DFT results

DFT-HSE06 predicts that pyrochlore Lu2Ti2O7 (wavelength: 193) has a real part of the complex refractive index at 193 nm from HSE06 bands of 2.03 and a HSE06 birefringence at 193 nm of 0.000.
DFT-HSE06 gives Li3LaI6 (C2/m) (wavelength: 193) a real part of the complex refractive index at 193 nm from HSE06 bands of 2.49 and a HSE06 birefringence at 193 nm of 0.137.
DFT-HSE06 predicts that Pb2CrOsO6 (#148) (wavelength: 193) has a real part of the complex refractive index at 193 nm from HSE06 bands of 2.73 and a HSE06 birefringence at 193 nm of 0.066.
DFT-HSE06 gives monoclinic wolframite ScNbO4 (wavelength: 193) a real part of the complex refractive index at 193 nm from HSE06 bands of 2.81 and a HSE06 birefringence at 193 nm of 0.444.